Computed values

SnGeTe$_2$ (C2, no. 5), neutral Sn-site vacancy (V$_{\mathrm{Sn}}$) (site 1 of 3), 36-atom supercell, referenced to the pure elements | r2SCAN+SOC (remark: doubtful: it includes the strain energy of another functional's geometry) | E$_{form}$ 0.5 eV
TaNb2MoSe8 (Pmm2), neutral Mo-on-Se antisite (site 4 of 4), 24-atom cell, from the pure elements | MS-B86bl (remark: doubtful: it includes the strain energy of another functional's geometry) | E$_{form}$ 4.0 eV